With r²SCAN, we obtain for a sheet of GeBiSbTe4 (remark: doubtful: it includes the strain energy of another functional's geometry) a ΔE_f of -0.11 eV/atom. Calculations on ordered Zr₀.₇₅Hf₀.₂₅O₂ (No. 115) with GGA-PBEsol yield a mean atomic volume of 11.0 Å³ per atom. Calculations on Au₂Mn (No. 139) (+0.8% isotropic strain within the (001) plane) with optB86b-vdW yield a magnetization M of 1.33 μB per atom. Measurements on unstrained Au2Mn (I4/mmm) find a saturation moment per atom of 1.16 μB (in a saturating field, field-induced ferromagnetic state, above 20 kOe). Calculations on MnNbCl6 (P-31m) (on the lattice of MnNbBr6) with GGA-PBE (remark: doubtful: the gap is so narrow that the bands may be crossed or inverted) yield a calculated E_gap of 0.08 eV. Calculations on Hf2TaNbC4 (Imma) (Imma order with 62% unlike pairs) with GGA-PBE yield a mean atomic volume of 11.8 Å³ per atom. With GGA-PBE, we obtain for Bi₂Co₂BaO (No. 123) (-2.25% isotropic strain within the (001) plane) (remark: doubtful) a lattice parameter c of 9.528 Å. With r²SCAN, we obtain for SnGeSSe (No. 160) a mean atomic volume of 24.7 Å³ per atom. With MACE-MPA-0 (machine-learned potential), we obtain for Cu₅IrTaTi₃ (No. 38) (under 8 GPa) a mean atomic volume of 13.7 Å³ per atom.